Simulation summary

* diyttrium carbide, film, in (10-11) orientation,, ~9 Å thick, outermost Y replaced by Sc: hybrid DFT (HSE06) workfunction 2.93 eV
* monoclinic wolframite-type copper tungstate(010) surface, 11.0 Å thick film: DFT (PBEsol) (remark: not the ground state) workfunction 7.44 eV
* tetragonal Y5Sn3(101) surface in #140, 10.8 Å thick film: DFT (r2SCAN) workfunction 3.36 eV
* monoclinic PdTeSe(010) surface in #11, 9.8 Å thick film: HLE17 workfunction 5.83 eV
* monoclinic In3Ga2Sn2(100) surface in #12, 5.1 Å thick film: DFT (PBEsol) workfunction 4.22 eV
* Sr8Ag in I4/mmm, (001) surface, 8.8 Å film: hybrid DFT (HSE06) (remark: doubtful: the k-mesh, or the interpolation on it, may be too coarse) workfunction 2.62 eV
* rhombohedral CoPd3(11-20) surface in #166, 8.1 Å thick film: MS-B86bl workfunction 4.41 eV
* CaScTiPt2 in I-4m2, (100) surface, 8.7 Å film: DFT (r2SCAN) workfunction 3.40 eV
* hexagonal CaMg3(0001) surface in #194, 10.6 Å thick film: DFT (LDA) workfunction 3.67 eV
* tetragonal Cu2PSe4(101) surface in #121, 4.8 Å thick film: hybrid DFT (HSE06) workfunction 5.85 eV
* HPbOI, P substituting for O in a sheet, 16.7% P: DFT (PBEsol) (remark: doubtful) workfunction 4.62 eV
* monoclinic Sc2Fe2CSn2(010) surface in #12, 8.4 Å thick film: r2SCAN+rVV10 workfunction 3.93 eV
* monoclinic Zr2TaSnSe8 in #6, two-dimensional (2D) nanosheet, 2L: r2SCAN+D3(BJ) workfunction 5.44 eV
* TaNi in P4/nmm, (001) surface, 5.8 Å film: WC workfunction 3.81 eV
* TiCu4 in Pnma, (100) surface, 6.7 Å film: DFT (r2SCAN) workfunction 4.34 eV
* Y3Sc7, film, in (100) orientation,, film thickness ~8 Å, {110}-oriented with respect to the parent cubic axes, Zr in place of the outermost Sc: hybrid DFT (HSE06) workfunction 3.13 eV